Simulation summary

Formula, Space group, Case, Theory, Remark, Result
tetragonal zirconium vanadium nitride (ZrV2N), P4/nmm, -, DFT-r2SCAN, -, lattice parameter a 3.207 Å; unit-cell parameter c 10.15 Å; mass per unit volume 6.588 g/cm^3; mean nearest-neighbor separation 2.211 Å; average distance between Zr and its 5 nearest neighbours 2.270 Å
orthorhombic strontium calcium zinc nitride (SrCa2ZnN), Pmmm, "oxygen dopant on a nitrogen site, 1-in-6 replacement", DFT-r2SCAN, -, lattice parameter a 4.844 Å; b lattice parameter 4.856 Å; unit-cell parameter c 5.260 Å; ⟨d⟩ from the doped site to its 6 NNs 2.525 Å; volume change per atom -0.729 %
trigonal hafnium chromium aluminum carbide (Hf3CrAl2C2), P3m1, "boron dopant on a carbon site (next to 3 Cr and 3 Hf), 1-in-8 replacement", DFT-r2SCAN, -, lattice parameter a 3.204 Å; unit-cell parameter c 13.92 Å; ⟨d⟩ from the doped site to its 6 NNs 2.216 Å; volume change per atom 0.081 %
orthorhombic sodium hydroselenide, Ama2, -, DFT-r2SCAN, -, lattice parameter a 7.549 Å; b lattice parameter 6.464 Å; unit-cell parameter c 6.181 Å
orthorhombic Sc-Ni-Zn compound Sc6NiZn5, Cmmm, -, DFT-r2SCAN, -, lattice parameter a 4.671 Å; b lattice parameter 13.98 Å; unit-cell parameter c 6.596 Å; mass per unit volume 5.051 g/cm^3; mean nearest-neighbor separation 2.818 Å; minimum interatomic distance 2.780 Å
orthorhombic calcium vanadium oxide (Ca2VO3), Immm, "nitrogen dopant on an oxygen site (site 1 of 2), 1-in-24 replacement", DFT-HSE06, -, lattice parameter a 3.267 Å; b lattice parameter 4.636 Å; unit-cell parameter c 9.778 Å; ⟨d⟩ from the doped site to its 6 NNs 2.273 Å; volume change per atom 0.126 %
rhombohedral platinum cobalt oxide (PtCoO2), R-3m, "phosphorus dopant on an oxygen site, 1-in-14 replacement", DFT-r2SCAN, -, lattice parameter a 2.842 Å; unit-cell parameter c 18.15 Å; ⟨d⟩ from the doped site to its 4 NNs 2.061 Å; volume change per atom 3.445 %
V5Mn6Ga, C2/m, "Sn substituting for V (site 2 of 3), 1 in 10", DFT-r2SCAN, doubtful, lattice parameter a 7.449 Å; b lattice parameter 12.92 Å; unit-cell parameter c 4.308 Å; ⟨d⟩ from the doped site to its 14 NNs 2.870 Å; volume change per atom 5.359 %
CaIrCoSi2, I-4m2, -, DFT-PBEsol, -, lattice parameter a 3.956 Å; unit-cell parameter c 9.939 Å; mass per unit volume 7.419 g/cm^3; mean nearest-neighbor separation 2.474 Å; minimum interatomic distance 2.326 Å
monoclinic KC2N2I, C2/m, "boron dopant on a carbon site, 1-in-8 replacement", DFT-r2SCAN, -, lattice parameter a 7.345 Å; b lattice parameter 4.504 Å; unit-cell parameter c 9.250 Å; avg. dopant–NN distance 1.287 Å; volume change per atom 1.132 %
rhombohedral hafnium nickel silicide (HfNiSi), R-3m, -, DFT-HSE06, -, lattice parameter a 4.084 Å; unit-cell parameter c 40.44 Å
tetragonal germanium disulphide, I-42d, "titanium dopant on a germanium site, 1-in-10 replacement", DFT-HSE06, -, lattice parameter a 5.734 Å; unit-cell parameter c 9.094 Å; ⟨d⟩ from the doped site to its 4 NNs 2.267 Å; volume change per atom 0.994 %